Calculated properties

r2SCAN meta-GGA run on Ga₄Al₁₀O₁₇ in R3̄m, no. 166 finished: calculated band gap = 0.00 eV
DD-RSH-CAM with spin-orbit coupling run on AgPS4 in P-1 finished: calculated band gap = 1.36 eV